DFT results

With r²SCAN shifted to the HSE06 gap, we obtain for trigonal Pa(SO4)2Cl (space group P-3m1) a refractive index at long wavelengths of 1.94, an electronic permittivity of 3.75, a refractive index at 589 nm of 2.03, a birefringence at long wavelengths of 0.105, a birefringence at 589 nm of 0.134 and a Abbe number of 11.
Calculations on monoclinic C6H4Br2 (space group P21/c) with r²SCAN+rVV10 shifted to the HSE06 gap yield a refractive index at long wavelengths of 1.85, an electronic permittivity of 3.43, a refractive index at 589 nm of 1.90, a birefringence at long wavelengths of 0.335, a birefringence at 589 nm of 0.371 and a Abbe number of 24.